At the HSE12s+SOC level, the (100) surface plane of Mg2IrSi2 (#127) (15.5 Å film) shows a computed electronic band gap of 0.00 eV.

According to r²SCAN, neutral antisite Nb on the Te sublattice (site 2 of 3) in Nb4GaTe6Se2 (#44) (26-atom cell) has an avg. 1NN radial relaxation around the defect (+ outward, − inward) of -0.157 angstrom and a maximum displacement of a host atom from its unrelaxed position of 0.291 angstrom.

According to PBEsol, GaBN2 (P3m1) has a static relative permittivity of 10.5.

According to r²SCAN, a neutral O vacancy defect (site 1 of 4) in V2TaNbO8 (#35) (24-atom cell) has a density of states within about 0.4 eV of the Fermi energy of 0.232 states/eV per atom, a spin polarisation of the electronic states near the Fermi level of 95.71 %, a total spin moment per cell of 10 Bohr magnetons and a largest atomic spin magnetic moment of 2.140 Bohr magnetons.

At the r²SCAN level, Ag8SeTe3 (P1) shows a computed widest band gap in the vicinity of the Fermi level of 0.340 eV and a computed electronic gap between occupied and empty levels of 0.340 eV.

At the r²SCAN level, a Fe-for-Ag substitution in Ti2Ag (#139) (1 in 9) shows a density of states within about 0.4 eV of the Fermi energy of 0.697 states/eV per atom, a spin polarisation of the electronic states near the Fermi level of -6.95 %, a total spin moment per cell of 1.973 Bohr magnetons and a largest atomic spin magnetic moment of 2.783 Bohr magnetons.

According to HSE06, ScVCr2O6 (#146) has a cell parameter a of 5.077 angstrom and a unit-cell edge length c of 13.71 angstrom.

According to HISS, NaTi7Al4N4 (#164) (middle pair) has a density of states within about 0.4 eV of the Fermi energy of 0.300 states/eV per atom.

At the HSEsol level, TaNb6Mo2 (#12) shows a density of states within about 0.2 eV of the Fermi energy of 0.912 states/eV per atom.

According to HSE06, Zn substituting for Cu (next to 3 Cu and 3 Si) in Ca2Cu4SiGe (P-3m1) (1 in 16) has a substitution energy E_sub of 0.22 eV.

At the r²SCAN level, Au2PdSn (I-4m2) shows a V/N of 17.8 A^3/atom.

At the Stillinger-Weber (force field) level, Cd3Hg2STe4 (#160) shows a GH of 19.72 GPa, a Hill Young's modulus EH of 51.77 GPa, an elastic modulus C11 of 74.26 GPa, an elastic modulus C12 of 32.58 GPa, an elastic modulus C13 of 30.53 GPa and an elastic modulus C33 of 78.24 GPa.

At the HSE06 level, a neutral Sc-on-Hf antisite in ScHf2B6 (P-31m) (27-atom cell) (remark: doubtful) shows a density of states within about 0.4 eV of the Fermi energy of 0.153 states/eV per atom.

At the AM05 level, P substituting for S (site 1 of 3) in a sheet of ZrSnTeS3 (1 in 18) shows a computed electronic gap between occupied and empty levels of 0.000 eV.

According to r2SCAN+rVV10, a Hf-for-In substitution in thortveitite-type indium disilicate (1 in 6) has a substitution energy E_sub of -3.44 eV.

According to r2SCAN+D3(BJ)-ATM, a F-for-O substitution (next to 1 Hf and 2 Zr) in HfZr2TiO8 (#12) (1 in 24) has a total spin moment per cell of 1 Bohr magnetons and a largest atomic spin magnetic moment of 0.697 Bohr magnetons.